Hf4C2S3 (R3m) by r2SCAN meta-GGA -> formation energy per atom -1.4 eV atom⁻¹
MgBe2S3 (Cc) by r2SCAN meta-GGA -> formation energy per atom -1.3 eV atom⁻¹
Cd5OS4 (I-4m2) by r2SCAN meta-GGA -> formation energy per atom -0.9 eV atom⁻¹
actinium(III) sulfide (Ac2S3) (Pnma) by HSE06 hybrid DFT -> formation energy per atom -2.4 eV atom⁻¹
Cs2YSb4O12F (R-3) by HSEsol -> formation energy per atom -2.0 eV atom⁻¹
Ta11TcGe24 (C222) by r2SCAN meta-GGA -> formation energy per atom -0.2 eV atom⁻¹
CsSc20S22 (Pmm2) by r2SCAN+rVV10 -> formation energy per atom -2.1 eV atom⁻¹
LiSr4GdAg6(AsO4)6 (P-1) by r2SCAN meta-GGA -> formation energy per atom -1.8 eV atom⁻¹
Bi2OF4 (Cmcm) by r2SCAN meta-GGA -> formation energy per atom -2.3 eV atom⁻¹
K6OS2 (P-62m) by r2SCAN+rVV10 -> formation energy per atom -1.2 eV atom⁻¹
barium telluride (BaTe) (R-3m) by r2SCAN+rVV10 -> formation energy per atom -2.1 eV atom⁻¹; vs measured: BaTe (Fm-3m): formation enthalpy = -1.397 eV/atom
Li2CaBr4 (I4/mmm) by r2SCAN+rVV10 -> formation energy per atom -1.9 eV atom⁻¹
BaLa2GeS2 (P-3m1) by r2SCAN+rVV10 -> formation energy per atom -2.0 eV atom⁻¹
K3TlTiO2F4 (Cm) by r2SCAN+rVV10 -> formation energy per atom -2.9 eV atom⁻¹
NiCu2In4Sn2 (P-3m1) by DFT (PBEsol) -> formation energy per atom -0.1 eV atom⁻¹
CrSi2O7 (C2) by r2SCAN meta-GGA -> formation energy per atom -2.4 eV atom⁻¹
Th7N8 (Fm-3m) by r2SCAN meta-GGA -> formation energy per atom -1.6 eV atom⁻¹
WGe2 (Pnma) by r2SCAN meta-GGA -> formation energy per atom 0.1 eV atom⁻¹
Zr4C3H2 (R-3m) by r2SCAN meta-GGA -> formation energy per atom -1.0 eV atom⁻¹
UB6O12 (R-3) by r2SCAN+rVV10 -> formation energy per atom -2.6 eV atom⁻¹
AuBO3 (P2_1/m) by r2SCAN+rVV10 -> formation energy per atom -1.2 eV atom⁻¹
Se2S (C2) by r2SCAN meta-GGA -> formation energy per atom 0.0 eV atom⁻¹
PdAsP (Pbcn) by r2SCAN meta-GGA -> formation energy per atom -0.3 eV atom⁻¹
TcSb (P2_13) by r2SCAN meta-GGA -> formation energy per atom 0.1 eV atom⁻¹